Simulation summary

With HSE06, we obtain for monoclinic CuSeO3 in P21/m (remark: doubtful: it includes the strain energy of another functional's geometry) a ΔEf of -0.37 eV per atom. In experiments on CuSeO3 (phase not stated), the formation enthalpy is -386.9 kJ/mol (single crystal, 298.15 K, solution calorimetry).
With PBEsol, we obtain for La2S2Se in Immm a volume of 32.2 Å^3/atom.
Calculations on monoclinic ordered AlP0.5As0.5 in P21/m (on the lattice of Ga2PAs) with r2SCAN yield a theoretical electronic band gap of 0.52 eV.
With r²SCAN+D4, we obtain for spinel ZnIn2O4 in Fd-3m a static dielectric constant ε0 of 10.4.
With WC, we obtain for Ca3PbF8 in Pm-3m a theoretical electronic band gap of 5.01 eV.
Calculations on tetragonal La2GeMoO8 in I-4 (+2.4% biaxial strain in the (001) plane, other dimensions held) with r2SCAN (remark: without LO-TO splitting) yield a highest-frequency Γ mode without LO–TO splitting of 883 cm^-1.
Calculations on trigonal CsGeSbI6 in P312 (at 3 GPa) with HSE06 yield a volume of 41.2 Å^3/atom.
Calculations on tetragonal ordered AlP0.8As0.2 in I-4 (at 0.5 GPa) with HSE06 yield a theoretical electronic band gap of 2.23 eV.
Calculations on trigonal TiMo3S2Se6 in P3m1 with vdW-DF3-opt1 (remark: doubtful: it includes the strain energy of another functional's geometry) yield a ΔEf of -0.87 eV per atom.
With r²SCAN+D3(BJ), we obtain for Sr2ZnO3 in Pnma (+1% biaxial strain in the (100) plane) a ⟨ε∞⟩ of 3.771 and a direction-averaged n(0) of 1.942.
With r2SCAN, we obtain for triclinic Sn2Ge3C5Si2 in P1 a ρ of 5.421 g/cm³, a mean nearest-neighbour (NN) spacing of 1.909 angstrom, a lattice parameter a of 5.915 angstrom, a lattice constant b of 5.961 angstrom, a lattice parameter c of 6.040 angstrom and a mean nearest-neighbour (NN) distance of germanium for a coordination number of 4 of 2.147 angstrom.
With Stillinger-Weber (force field), we obtain for monoclinic CdHgZn2Se4 in Cm a Hill-averaged shear modulus GH of 25.95 GPa, a Hill Young's modulus EH of 67.91 GPa, a maximum zone-centre vibrational frequency of the computational cell of 315.0 cm^-1, a ν_VRH of 0.308, a speed of sound (longitudinal, polycrystalline) of 3.870 km/s and an aggregate shear-wave velocity VS of 2.037 km/s.
Calculations on trigonal Al3N2As in P3m1 with MACE-MPA-0 (machine-learned potential) yield a volume of 14.3 Å^3/atom.
Calculations on cubic NiLa3O in Pm-3m with r2SCAN yield a theoretical electronic band gap of 0.00 eV.
With r²SCAN+D3(BJ), we obtain for rhombohedral BiIn3S2Te4 in R3m (remark: doubtful: the gap is so narrow that the bands may be crossed or inverted) a theoretical electronic band gap of 0.02 eV.
With PBEsol, we obtain for rhombohedral Na4BeAs2 in R-3m a theoretical electronic band gap of 0.59 eV.
Calculations on monoclinic ZrTe2Cl2 in C2/m with r²SCAN+D3(BJ) yield a density of states within about 0.4 eV of the Fermi energy of 0.170 states/eV per atom and a maximum zone-centre vibrational frequency of the computational cell of 281.0 cm^-1.
With PET-OMAD-S (machine-learned potential), we obtain for tetragonal ZrSnTe4 in I-4 a Hill-averaged shear modulus GH of 7.28 GPa, a Hill Young's modulus EH of 18.20 GPa, a stiffness matrix element C11 of 15.84 GPa, a stiffness matrix element C12 of 6.00 GPa, a stiffness matrix element C13 of 11.14 GPa and a stiffness matrix element C33 of 31.90 GPa.
With HSE06, we obtain for ZrNbRuC in P63mc a ΔEf of -0.52 eV per atom.
Calculations on NaTlS in P3m1 with r2SCAN yield a volume of 27.2 Å^3/atom.
With HSE06+D3(BJ), we obtain for monoclinic ZrTeS4 in P2/m a volume of 22.3 Å^3/atom.
With HSE06, we obtain for triclinic Ag2CdGeSe2S2 in P1 a minimum optical phonon frequency ω_min at the Γ point (imaginary modes negative) of 28.88 cm^-1.
Calculations on orthorhombic NbV2C in Cmcm with PET-OMat-S (machine-learned potential) yield a volume of 12.0 Å^3/atom.
Calculations on rhombohedral ordered Mg0.5Cd0.5S in R-3m with GW (G₀W₀@r²SCAN) yield a theoretical direct gap Eg,dir of 3.160 eV.